DFT results

formula & system & method & remark & result \\
\hline
an adlayer of atomic Si on Ni/Si-terminated NiSi(111) & 1.16 nm² cell & r²SCAN+rVV10//rev-vdW-DF2 & not checked against measurements; at best metastable in rev-vdW-DF2 & mean reaction energy per adsorbate for forming the adlayer from SiH$_4$(g) and H$_2$(g), at 13.8 nm⁻² -0.12 eV; mean reaction energy per adsorbate for forming the adlayer from SiH$_4$(g) and H$_2$(g), at 15.5 nm⁻² -0.02 eV \\
an adlayer of SiF on Si-terminated C49-TiSi2(021) (axes a < c < b) & 1.36 nm² cell & rev-vdW-DF2 & not checked against measurements; the surface itself rearranges & Ē_f per adsorbate (θ = 5.9 nm⁻², zero of energy: HF(g), SiH$_4$(g), H$_2$(g)) -1.48 eV; Ē_f per adsorbate (θ = 7.4 nm⁻², zero of energy: HF(g), SiH$_4$(g), H$_2$(g)) -1.44 eV; Ē_f per adsorbate (θ = 9.6 nm⁻², zero of energy: HF(g), SiH$_4$(g), H$_2$(g)) -1.38 eV \\
Mo adlayer on the Si-terminated t-MoSi$_2$(112) surface & lateral cell area: 1.24 nm² & rev-vdW-DF2 & not checked against measurements & ΔE$_f$ per adsorbate at 0.8 nm^-2 vs. Mo(s), mean 0.70 eV; ΔE$_f$ per adsorbate at 3.2 nm^-2 vs. Mo(s), mean 0.60 eV; ΔE$_f$ per adsorbate at 4.8 nm^-2 vs. Mo(s), mean 0.57 eV; ΔE$_f$ per adsorbate at 6.5 nm^-2 vs. Mo(s), mean 0.58 eV; ΔE$_f$ per adsorbate at 17.7 nm^-2 vs. Mo(s), mean 0.58 eV; ΔE$_f$ per adsorbate at 19.4 nm^-2 vs. Mo(s), mean 0.59 eV \\
acetylacetonate (acac) adlayer on Rh(111) & 1.01 nm² cell, acac: acetylacetonate & RPBE//rev-vdW-DF2 & not checked against measurements & Ē_f per adsorbate (θ = 1.0 nm⁻², zero of energy: CH$_4$(g), H$_2$O(g), H$_2$(g)) 6.76 eV; Ē_f per adsorbate (θ = 2.0 nm⁻², zero of energy: CH$_4$(g), H$_2$O(g), H$_2$(g)) 6.79 eV; Ē_f per adsorbate (θ = 3.0 nm⁻², zero of energy: CH$_4$(g), H$_2$O(g), H$_2$(g)) 7.15 eV; Ē_f per adsorbate (θ = 4.0 nm⁻², zero of energy: CH$_4$(g), H$_2$O(g), H$_2$(g)) 7.89 eV; Ē_f per adsorbate (θ = 5.0 nm⁻², zero of energy: CH$_4$(g), H$_2$O(g), H$_2$(g)) 7.90 eV \\